DFT results

optB86b-vdW predicts that Al₄PAsSb₂ in R3m has a calculated band gap of 0.46 eV.
PBEsol predicts that cobalt chromium tin oxide (CoCr₂SnO₆) in R3 has an atomic volume of 10.2 Å³/atom.
PBEsol predicts that magnesium cadmium zinc selenide (Mg₃Cd₂ZnSe₆) in P4̄m2 has a long-wavelength refractive index n_∞ averaged over polarisation directions of 2.444.
PBEsol predicts that wurtzite-kesterite Ag₂ZnSiS₄ (+3% (010) biaxial strain, out-of-plane dimension fixed) has an ε_s of 10.3.
r²SCAN gives AgAlGeS4 in I-4 a lowest zone-center optical phonon frequency (negative if imaginary) of 60.31 1/cm.
r2SCAN+D3(BJ)-ATM gives Ge₃P₄ in P31c a calculated band gap of 0.82 eV.
HSE06 predicts that Ti₂CAs in R3m has an atomic volume of 13.0 Å³/atom.
LAK gives Nb₆PtAu intermetallic in Pm3̄ an average DOS within approximately ±0.4 eV of the Fermi level of 1.024 states/eV per atom.
LDA predicts that TiWPtAl3 in Amm2 (remark: doubtful: it includes the strain energy of another functional's geometry) has an enthalpy of formation of -0.49 eV atom⁻¹.
PBEsol predicts that MgYNiCu intermetallic in F4̄3m has an average DOS within approximately ±0.2 eV of the Fermi level of 0.662 states/eV per atom, a Fermi-surface average of v_F of 5.414 10⁵ m/s, a G_VRH of 28.70 GPa, an E_Hill of 77.37 GPa, a C11 of 122.5 GPa and a C12 of 65.97 GPa.
PBEsol gives TiMo₂Ru intermetallic in Immm (constrained to the TiV₂Ru lattice) a λ_ep of 0.441 and an electron mean free path at room temperature of 9.719 nm.
r²SCAN gives tin sulfide (Sn₄S₅) in I4/m (remark: without LO-TO splitting) an ω_max(Γ) of 206 1/cm.
LDA predicts that TaRh3Zn2 in P4/mmm (remark: doubtful: it includes the strain energy of another functional's geometry) has an enthalpy of formation of -0.48 eV atom⁻¹.
r²SCAN gives CuAlSnSe4 in I-4 (remark: without LO-TO splitting) an ω_max(Γ) of 348 1/cm.
HSE12s predicts that Hf₃Pd intermetallic in P4/mmm has an atomic volume of 20.3 Å³/atom.
AM05 predicts that CsLiCdTeSe in C222₁ has a calculated band gap of 1.67 eV.